Sc3InAl2N6 (Pmmm), Si substituting for Al, 1 in 8 by DFT (r2SCAN) → calculated widest gap in the density of states around E_F 1.337 eV, calculated energy gap between occupied and unoccupied states 0.000 eV
monoclinic CaIrO4 (P21/c, No. 14), substitutional Pt on the Ir site (PtIr), 1-in-4 replacement by hybrid DFT (HSE06) → electronic density of states near the Fermi level (within about 0.4 eV) 0.122 states/eV per atom, spin polarization around the Fermi energy 79.01 %, net spin magnetic moment per cell 3 Bohr magnetons, largest atomic spin magnetic moment 1.163 Bohr magnetons
Ni2AuSn4 (R-3m), Zn substituting for Au, 1 in 4 by DFT-PBEsol → electronic density of states near the Fermi level (within about 0.4 eV) 0.387 states/eV per atom
TiW5PtAl (Pmm2) by DFT-PBEsol → electronic density of states near the Fermi level (within about 0.4 eV) 0.875 states/eV per atom, G_Hill 112.9 GPa, VRH-averaged elastic modulus E 296.8 GPa, largest normal-mode wavenumber at the simulation cell's Brillouin-zone center 349.1 cm⁻¹, Poisson's ratio (Voigt–Reuss–Hill average) 0.315, isotropic aggregate V_P 5.095 km/s
W2IrPt (P4/mmm), (110) surface, 7.7 Å film by hybrid DFT (HSE06) → calculated electronic band gap 0.00 eV
monoclinic CoCr2Te4(110) slab (C2/m, No. 12), 11.2 Å thick film by r2SCAN+rVV10 → electronic density of states near the Fermi level (within about 0.2 eV) 0.430 states/eV per atom, spin polarization around the Fermi energy 37.08 %, largest atomic spin magnetic moment 3.519 Bohr magnetons
monoclinic Ga2S3, substitutional Rh on the Ga site (RhGa) (site 2 of 2), 1-in-12 replacement by WC → calculated widest gap in the density of states around E_F 0.811 eV, calculated energy gap between occupied and unoccupied states 0.061 eV [lab value: undoped Ga2S3 (Cc): band gap = 3.2 eV]
orthorhombic VNbO4 (Cmm2, No. 35) by DFT (r2SCAN) → atomic volume 11.1 Å³ per atom